Compound; Space group; Case; Theory; Remark; Result
TiV2O7; C2; -; r2SCAN; -; formation energy per atom -2.74 eV per atom
trigonal As2DyLi3; P-3m1, No. 164; -; r2SCAN; -; "rigidity modulus 51 GPa; elastic modulus (E) 119 GPa"
hexagonal BaO3Tc (10-12) surface; P63/mmc, No. 194; -; r2SCAN; -; surface energy per unit area 1.30 J/m2
orthorhombic BaLaNO3Si (101) surface; Pnma, No. 62; -; RPBE; -; Ead of H using RPBE -0.36 eV
orthorhombic Al3PSe3; Pmm2, No. 25; -; r2SCAN+rVV10; -; net magnetic moment μ 0.00 μ_B/atom
orthorhombic Ba2CdO5Zr; Ima2, No. 46; ion: Cu, by: interstitial, directions: 1; r2SCAN (on a learned potential's structures, which DFT didn't relax again where its forces were small, with any size correction from that potential's own relaxations); here with no correction for the supercell's size; diffusion barrier of interstitial copper along the most favourable path 0.86 eV
Mg2CdTe3; P42/mnm; -; r2SCAN+rVV10; -; "density 4.26 g/cm3; energy above the lowest-energy combination of other phases 47 meV per atom; cohesion energy 2.89 eV per atom"
hexagonal Pd2Ra3; P63/mmc, No. 194; -; r2SCAN; -; atomic volume 43.9 Å³ per atom